MgO (Fm-3m), Li on Mg's site next to a vacancy of O, charge 0, spin 1/2, about C4v symmetry, nucleus: Mg with 5 O at 2.03 to 2.09 Å, with the most spin by DD-PBE0 on HSE06 geometries (remark: the isotropic part lacks core polarization) -> A_iso(²⁵Mg) -16.1 MHz, anisotropic ²⁵Mg hyperfine coupling constant b (A∥ = a + 2b) -1.77 MHz
4H-SiC (P63mc), B on Si's site next to Mg on Si's site, 4H polytype, charge +1, spin 1, on the quasi-cubic site of Si and the quasi-cubic site of Si, about C1 symmetry, nucleus: Mg with 4 C at 2.15 to 2.29 Å, part of the defect, 2.15 Å from the atom with the most spin by DD-PBE0 on HSE06 geometries (remark: the isotropic part lacks core polarization) -> A_iso(²⁵Mg) 12.0 MHz, anisotropic ²⁵Mg hyperfine coupling constant b (A∥ = a + 2b) 1.26 MHz